| Formula | System | Method | Remark | Ti 2p3/2 core-level binding energy (CLBE, from the surface's pre-adsorption vacuum level, aligned to one measured peak) [eV] |
|---|---|---|---|---|
| hydroxylated anatase TiO₂ (001) facet with 4.7 singly coordinated OH groups per nm² | surface Ti atom (bonded to 5 O, and to O of the adsorbate; 1.5 Å below the adsorbate-free surface's top heavy atom) beside the adsorbed product of the step O-H* + Ti(OEt)4 → O-Ti(OEt)3* + EtOH, surface coverage 0.78 nm⁻² | PBEsol ΔSCF on r2SCAN+rVV10 geometries | its lab check passed, but had no case like this; the real surface's full reconstruction is left out; its calibration, in a metal, may not carry over; the product may have lower forms; less sure for a transition metal in a compound | 462.89 |